{"compound": "monoclinic PtSnS2Se2", "space_group": "Pm", "system": "at 6 GPa", "method": "HSE06+D3(BJ)", "V/N [A^3/atom]": 18.7}
{"compound": "TiVMo2O6", "space_group": "R3", "system": "+1.2% biaxial strain in the (0001) plane", "method": "r²SCAN", "remark": "doubtful", "a-axis lattice constant [Å]": 5.083, "unit cell dimension c [Å]": 14.53, "density [g/cc]": 5.925, "⟨d_NN⟩ [Å]": 2.021, "minimum first-shell distance around O [Å]": 1.961, "longest O–X distance (X = first-shell neighbor) [Å]": 2.116}
{"compound": "cubic MgZrIrCo", "space_group": "F-43m", "method": "GGA-PBEsol", "lowest zone-centre optic mode frequency (negative when imaginary) [cm⁻¹]": 169.4}
{"compound": "hexagonal Zr4InO2Se", "space_group": "P-6m2", "method": "GGA-PBEsol", "remark": "doubtful", "electron-phonon coupling strength λ": 1.287}
{"compound": "Y2ScInN4", "space_group": "Cmmm", "method": "GGA-PBEsol", "remark": "without LO-TO splitting", "highest Γ-point phonon frequency [cm⁻¹]": 615}
{"compound": "α-Sn", "space_group": "Fd-3m", "system": "+1.5% biaxial strain in the (001) plane", "experiment": "unstrained Sn (grey (diamond structure), Fd-3m): density 5.7 g/cm³", "method": "r²SCAN", "density [g/cc]": 5.480, "⟨d_NN⟩ [Å]": 2.859, "minimum first-shell distance around Sn [Å]": 2.859, "longest Sn–X distance (X = first-shell neighbor) [Å]": 2.859, "out-of-plane strain ε_⊥ for the (001) orientation [%]": -1.422}
{"compound": "tetragonal B4CO4", "space_group": "I-4", "method": "HSE", "remark": "without LO-TO splitting", "highest Γ-point phonon frequency [cm⁻¹]": 1193}
{"compound": "tetragonal Nb4Rh4Ga2BiSb", "space_group": "I-4", "method": "HSE", "lowest zone-centre optic mode frequency (negative when imaginary) [cm⁻¹]": 97.44}
{"compound": "tetragonal RhPd2Sn", "space_group": "P4/mmm", "system": "with the lattice vectors of RhNi2Sn", "method": "PBEsol+SOC", "average DOS within approximately ±0.2 eV of the Fermi level [states/eV per atom]": 0.806}
{"compound": "rhombohedral ordered Sn0.3Ge0.7", "space_group": "R3m", "method": "PET-OMAD-S (machine-learned potential)", "compression modulus [GPa]": 52}
{"compound": "Mg2TiGa", "space_group": "P4/mmm", "method": "GGA-PBEsol", "average DOS within approximately ±0.2 eV of the Fermi level [states/eV per atom]": 0.585, "Fermi velocity averaged over the Fermi surface [10⁵ m/s]": 3.581, "Voigt–Reuss–Hill shear modulus [GPa]": 49.78, "Hill-averaged Young's modulus [GPa]": 122.0, "c11 [GPa]": 113.2, "c12 [GPa]": 72.07}
{"compound": "cubic LiZrRuAs", "space_group": "F-43m", "method": "r²SCAN", "average lattice thermal conductivity at room temperature [W/(m·K)]": 14.30, "average lattice thermal conductivity of the isotopically pure crystal at room temperature [W/(m·K)]": 15.14}
{"compound": "tetragonal LaY4Au", "space_group": "P4/mmm", "method": "SG4", "ΔH_f [eV atom⁻¹]": -0.24}
{"compound": "tetragonal RbNaCdTe2", "space_group": "I-4m2", "method": "r²SCAN", "average high-frequency dielectric constant": 5.335, "static refractive index n(0) averaged over directions": 2.310}
{"compound": "tetragonal Ti2Cu3Ga", "space_group": "P4/mmm", "method": "r²SCAN", "spin polarisation near the Fermi level [%]": 23.14, "highest spin moment of any atom [Bohr magnetons]": 0.616}
{"compound": "trigonal RuSF", "space_group": "P3m1", "method": "r2SCAN+rVV10", "calculated band-gap energy [eV]": 0.00}